Simulation summary

amorphous Al68Ti22Si10 oxide / r2SCAN with HSE06's shift (remark: a learned potential made the glass) / calculated Tauc bandgap Eg 4.245 eV / n (λ = 633 nm) 1.835